DFT results

r2SCAN meta-GGA predicts that the intermetallic Mn3Co4Al(100) surface (I4/mmm, no. 139) has an E_surf of 2.38 J/m^2.

G0W0@r2SCAN (with r2SCAN's spin-orbit coupling added) gives Hg2PI (Pmma) a smallest direct bandgap in single-shot GW (G₀W₀) with spin–orbit effects of 1.88 eV and a smallest vertical gap minus band gap by single-shot GW including spin-orbit effects of 0.00 eV.

r2SCAN meta-GGA gives the (0001) facet of LiBaP (lithium barium phosphide) (P63/mmc, no. 194) an E_surf of 0.70 J/m^2.

r2SCAN meta-GGA predicts that Zr5H8 (zirconium hydride) (I4/m, no. 87) has a formation energy of -0.58 eV per atom.

r2SCAN meta-GGA predicts that orthorhombic calcium ferrate(IV) (remark: the magnetic order is undecided) has a magnetic moment per atom of 0.00 μB/atom.

r2SCAN meta-GGA gives intermetallic AuGa2 (Fm-3m, no. 225) a density of 9.84 g cm⁻³, a formation energy ΔEcp relative to the most competing phases of -77 meV per atom, a cohesive energy per atom of 3.24 eV per atom and a total density of states (TDOS) at EF of 0.28 per eV per atom.

When Hg3In2Te6 (defect zincblende, F-43m) is measured, the band gap is 0.72 eV (300 K, direct). r2SCAN+rVV10 predicts that Hg3In2Te6 (mercury indium telluride) (C2, no. 5) has a theoretical Eg^dir of 0.66 eV.

r2SCANh predicts that SrV3O7 (strontium vanadium oxide) (Pmmn, no. 59) has a formation energy of -2.92 eV per atom.

r2SCAN meta-GGA predicts that the Cu2ZnSnSe2S2(010) surface (Fmm2, no. 42) (remark: may be polar) has an E_surf of 0.47 J/m^2.

r2SCAN meta-GGA gives Sc6MgNi2 (Immm) a formation energy of -0.21 eV per atom.

r2SCAN meta-GGA gives Ba3Sr4O7 (barium strontium oxide) (R-3m, no. 166) a rigidity modulus of 48 GPa and a modulus of elasticity of 121 GPa.

the RPA on formation and cohesion (on r2SCAN's orbitals) gives Sc3OsC4 (scandium osmium carbide) (Immm, no. 71) a RPA atomization energy per atom of 6.64 eV per atom and a RPA formation energy of -0.531 eV per atom.

DFT (PBEsol) predicts that the tau4-FeAl3Si2(100) surface (Pbcn, no. 60) (non-spin-polarized) has a work function Φ of 4.60 eV.

r2SCAN+rVV10 predicts that the Ag2ZnSnSe2S2(011) surface (C2, no. 5) (remark: perhaps lowered by a distortion) has an E_surf of 0.53 J/m^2.

r2SCAN meta-GGA gives the (001) facet of Fe6Ge5 (iron germanide) (C2/m, no. 12) an E_surf of 1.29 J/m^2.

r2SCAN meta-GGA predicts that BaCaMgP2 (barium calcium magnesium phosphide) (Cmc21, no. 36) has a magnetic moment per atom of 0.00 μB/atom.